DFT results

Calculations on a C atom (in CHO2; bonded to H and 2 O) of reacted HCOOH (split into CHO2 (on Si) and H (on O)) on surface of dried amorphous SiO2, with exposed Si atoms under strain and 1.4 free OH per square nanometre (surface concentration Γ = 0.69 nm⁻²) with r2SCAN+rVV10 (remark: one small patch, and a learned potential made the glass; the surface is metastable, as it has a lower form; other products may be lower) yield a r(C-H) of 1.10 Å, a shortest C–O bond of 1.20 Å, a length of the longest carbon–oxygen bond of 1.34 Å and a height above the topmost non-hydrogen atom of the adsorbate-free surface of 1.0 Å.
With r2SCAN+rVV10, we obtain for a C atom (bonded to 2 H and 2 C) of intact adsorbed EtCOOH on clean Cu(111) (surface concentration Γ = 1.14 nm⁻²) a r(C-H) of 1.09 Å, a minimum bond distance r_min(C–C) of 1.50 Å, an upper end of the C–C bond-length range of 1.52 Å and a height above the topmost non-hydrogen atom of the adsorbate-free surface of 4.5 Å.
Calculations on a C atom (bonded to 3 H and Pt; C-Pt 2.05 Å) of intact adsorbed Pt(MeCp)Me3 on clean Ir(111) (surface concentration Γ = 0.98 nm⁻²) with r2SCAN+rVV10 yield a r(C-H) of 1.09 Å and a height above the topmost non-hydrogen atom of the adsorbate-free surface of 5.4 Å.
Calculations on a C atom (in C2H5Al; bonded to 3 H and C) of reacted AlEt3 (split into C2H5Al (on W) and 2 × C2H5 (on W)) on clean W(110) (surface concentration Γ = 0.88 nm⁻²) with r2SCAN+rVV10 (remark: other products may be lower) yield a r(C-H) of 1.09 Å, a bonded C–C distance of 1.53 Å and a height above the topmost non-hydrogen atom of the adsorbate-free surface of 4.6 Å.
With r2SCAN+rVV10, we obtain for a C atom (in C2H5; bonded to 3 H and C) of reacted AlEt3 (split into C4H10Al (on O) and C2H5 (on Ga)) on amorphous InGaZnO4 with 6.9 OH per nm² (coverage 0.86 per nm²) (remark: one small patch, and a learned potential made the glass; the surface is metastable, as it has a lower form; other products may be lower) a r(C-H) of 1.09 Å, a bonded C–C distance of 1.53 Å and a height above the topmost non-hydrogen atom of the adsorbate-free surface of 0.7 Å.
With r2SCAN+rVV10, we obtain for a C atom (in C10H24N3W; bonded to 3 H and C; one of 6 alike) of the adsorbed product of the step N-H* + W(NtBu)2(NMe2)2 → N-W(NtBu)2(NMe2)* + HNMe2 on β-Si3N4(0001) termination carrying 6.0 NH2 + 6.0 NH per nm² (surface concentration Γ = 0.67 nm⁻²) (remark: the product may have lower forms) a r(C-H) of 1.09 Å, a bonded C–C distance of 1.54 Å and a height above the topmost non-hydrogen atom of the adsorbate-free surface of 4.7 Å.
Calculations on a C atom (bonded to H and 2 C; one of 4 alike) of intact adsorbed benzotriazole on bare NiAl(110) (coverage 1.08 per nm²) with r2SCAN+rVV10 yield a r(C-H) of 1.08 Å, a minimum bond distance r_min(C–C) of 1.38 Å, an upper end of the C–C bond-length range of 1.39 Å and a height above the topmost non-hydrogen atom of the adsorbate-free surface of 3.8 Å.
With r2SCAN+rVV10, we obtain for a C atom (in C4H12HfO4; bonded to 3 H and O; one of 4 alike) of reacted Hf(OMe)4 (turned into C4H12Cl2HfO4 (with Cl2 from the slab, on Si)) on silicon (100) surface in the 2×1 reconstruction with one chlorine atom bonded to each dimer atom (surface concentration Γ = 0.85 nm⁻²) (remark: other products may be lower) a r(C-H) of 1.09 Å, a r(C-O) of 1.39 Å and a height above the topmost non-hydrogen atom of the adsorbate-free surface of 2.8 Å.
Calculations on a C atom (in C2H6In; bonded to 3 H and In) of the adsorbed product of the step InMe3 → InMe2* + Me* on bare Mo(110) (coverage 0.89 per nm²) with r2SCAN+rVV10 (remark: the product may have lower forms) yield a r(C-H) of 1.09 Å, a r(C-In) of 2.16 Å and a height above the topmost non-hydrogen atom of the adsorbate-free surface of 4.4 Å.
Calculations on a C atom (in C2H7AlN; bonded to 3 H and C) of the adsorbed product of the step N-AlEt2* + NH3 → N-AlEt(NH2)* + C2H6 (earlier: AlEt3 monomer binds at N-H and loses Et as C2H6) on AlN(10-10) surface with every topmost Al capped by one NH2 and every topmost N by one H (surface concentration Γ = 1.08 nm⁻²) with r2SCAN+rVV10 (remark: the product may have lower forms) yield a r(C-H) of 1.09 Å, a bonded C–C distance of 1.54 Å and a height above the topmost non-hydrogen atom of the adsorbate-free surface of 2.7 Å.
Calculations on a C atom (bonded to 2 H and C, and to Rh of the surface; one of 2 alike) of intact adsorbed C2H4 on bare Rh(111) (coverage 1.01 per nm²) with r2SCAN+rVV10 yield a r(C-H) of 1.09 Å, a bonded C–C distance of 1.41 Å, a distance from adsorbate C to the bonded surface Rh atom of 2.14 Å and a height above the topmost non-hydrogen atom of the adsorbate-free surface of 2.3 Å.
Calculations on a C atom (in CH3; bonded to 3 H, and to 3 Co of the surface; one of 2 alike) of reacted InMe3 (split into CH3In (on Co) and 2 × CH3 (on Co)) on clean Co(0001) (surface concentration Γ = 1.19 nm⁻²) with r2SCAN+rVV10 (remark: other products may be lower) yield a r(C-H) of 1.11 Å, a distance from adsorbate C to the bonded surface Co atom of 2.16 Å and a height above the topmost non-hydrogen atom of the adsorbate-free surface of 1.7 Å.
Calculations on a C atom (bonded to H and 2 C, and to Al of the surface) of intact adsorbed thiophene on bare, unpassivated (0001) surface of the α polymorph of Al2O3 (surface concentration Γ = 0.73 nm⁻²) with r2SCAN+rVV10 yield a r(C-H) of 1.09 Å, a minimum bond distance r_min(C–C) of 1.39 Å, an upper end of the C–C bond-length range of 1.43 Å, a distance from adsorbate C to the bonded surface Al atom of 2.26 Å and a height above the topmost non-hydrogen atom of the adsorbate-free surface of 2.5 Å.
With r2SCAN+rVV10, we obtain for a C atom (in C2H5O2; bonded to 3 H and C) of reacted acetic acid (turned into C2H5O2 (with H from the slab, on Si)) on Si0.5Ge0.5(100)-(2×1) slab whose dimer atoms each carry one H (surface concentration Γ = 0.82 nm⁻²) (remark: one random arrangement of the alloy; other products may be lower) a r(C-H) of 1.09 Å, a bonded C–C distance of 1.51 Å and a height above the topmost non-hydrogen atom of the adsorbate-free surface of 3.3 Å.
Calculations on a C atom (in C9H21O6Ti; bonded to 3 H and C; one of 6 alike) of the adsorbed product of the step O-Ti(OiPr)3* + O3 → O-Ti(OiPr)2(OCMe2-OOOH)* (earlier: Ti(OiPr)4 binds at O-H and loses OiPr as iPrOH) on hydroxylated anatase TiO2(001), with 4.7 terminal OH per nm² (coverage 0.78 per nm²) with r2SCAN+rVV10 (remark: the real surface's full reconstruction is left out; the product may have lower forms) yield a r(C-H) of 1.09 Å, a bonded C–C distance of 1.52 Å and a height above the topmost non-hydrogen atom of the adsorbate-free surface of 4.4 Å.
Calculations on a C atom (in C5H9O2; bonded to 3 H and C; one of 3 alike) of reacted tBuCOOH (split into C5H9O2 (on Hf) and H (on O)) on hydroxylated monoclinic HfO2(-111), with 2.3 terminal OH and 2.3 bridging OH per nm² (coverage 0.76 per nm²) with r2SCAN+rVV10 (remark: other products may be lower) yield a r(C-H) of 1.09 Å, a bonded C–C distance of 1.54 Å and a height above the topmost non-hydrogen atom of the adsorbate-free surface of 2.2 Å.
With r2SCAN+rVV10, we obtain for a C atom (in C5H5Ru; bonded to H, 2 C and Ru; one of 5 alike) of the adsorbed product of the step RuCp2 → Ru(C5H5)* + C5H5* on Ru(0001), with a quarter layer of O in hcp hollows (2×2) (coverage 0.99 per nm²) (remark: the product may have lower forms) a r(C-H) of 1.08 Å, a bonded C–C distance of 1.43 Å, a r(C-Ru) of 2.17 Å and a height above the topmost non-hydrogen atom of the adsorbate-free surface of 3.2 Å.
Calculations on a C atom (bonded to 3 H and C; one of 2 alike) of gaseous isopropoxodimethylgallium (GaMe2(OiPr)) (single molecule in vacuum) with r2SCAN+rVV10 yield a r(C-H) of 1.09 Å and a bonded C–C distance of 1.52 Å.
Calculations on a C atom (bonded to 2 H, O and C; one of 2 alike) of gaseous diethyl ether (Et2O) (single molecule in vacuum) with r2SCAN+rVV10 yield a r(C-H) of 1.10 Å, a r(C-O) of 1.41 Å and a bonded C–C distance of 1.51 Å.
With r2SCAN+rVV10, we obtain for a C atom (bonded to H and 2 C; C-C 1.34 to 1.50 Å; one of 2 alike) of gaseous 1,3-cyclohexadiene (chd) (single molecule in vacuum) a r(C-H) of 1.08 Å.
Calculations on a C atom (bonded to 2 H, C and Al; one of 3 alike) of intact adsorbed AlEt3 on TiN(111) with a complete O monolayer at the would-be N positions and 1/3 ML of H bound to O (surface concentration Γ = 1.08 nm⁻²) with r2SCAN+rVV10 (remark: an idealized termination) yield a r(C-H) of 1.10 Å, a bonded C–C distance of 1.54 Å, a r(C-Al) of 2.01 Å and a height above the topmost non-hydrogen atom of the adsorbate-free surface of 2.7 Å.
With r2SCAN+rVV10, we obtain for a C atom (bonded to H, 2 C and Ni, and to Ru of the surface; one of 2 alike) of intact adsorbed NiCp2 on clean RuAl(110) slab (surface concentration Γ = 1.00 nm⁻²) (remark: partly dissociated, with a bond stretched by over 18%) a r(C-H) of 1.08 Å, a minimum bond distance r_min(C–C) of 1.45 Å, an upper end of the C–C bond-length range of 1.47 Å, a r(C-Ni) of 2.26 Å, a distance from adsorbate C to the bonded surface Ru atom of 2.32 Å and a height above the topmost non-hydrogen atom of the adsorbate-free surface of 2.4 Å.
With r2SCAN+rVV10, we obtain for a C atom (in C5H7O2; bonded to 3 H and C; one of 2 alike) of reacted acetylacetone (enol) (split into C5H7O2 (on In) and H (on O)) on clean bixbyite In2O3(111) surface (surface concentration Γ = 0.56 nm⁻²) (remark: other products may be lower) a r(C-H) of 1.09 Å, a bonded C–C distance of 1.50 Å and a height above the topmost non-hydrogen atom of the adsorbate-free surface of 2.1 Å.
With r2SCAN+rVV10, we obtain for a C atom (in C2H5S; bonded to 3 H and C) of reacted EtSH (split into C2H5S (on Si) and H (on Si)) on bare (010) surface of NiSi (space group Pnma, b < a and b < c) (surface concentration Γ = 0.89 nm⁻²) (remark: the thin slab distorts; the surface is metastable, as it has a lower form; other products may be lower) a r(C-H) of 1.09 Å, a bonded C–C distance of 1.51 Å and a height above the topmost non-hydrogen atom of the adsorbate-free surface of 3.5 Å.